Simulation summary

Task: estimate the r2SCAN result for an O vacancy adjacent to Al replacing Si in α-quartz O2Si [P3_221] (in the q = +1 charge state) (remark: such values missed their lab check; an unsure alignment).
Answer: initial-state O 1s binding-energy shift from the perfect crystal (one atom 2.3 Å from the defect's centre) 1.26 eV, initial-state Si 2p binding-energy shift from the perfect crystal (one atom 2.3 Å from the defect's centre) 1.84 eV, initial-state O 1s binding-energy shift from the perfect crystal (one atom 2.4 Å from the defect's centre) 1.38 eV, initial-state O 1s binding-energy shift from the perfect crystal (one atom 2.5 Å from the defect's centre) 1.38 eV, initial-state O 1s binding-energy shift from the perfect crystal (one atom 2.7 Å from the defect's centre) 0.07 eV and initial-state O 1s binding-energy shift from the perfect crystal (one atom 3.0 Å from the defect's centre) 0.00 eV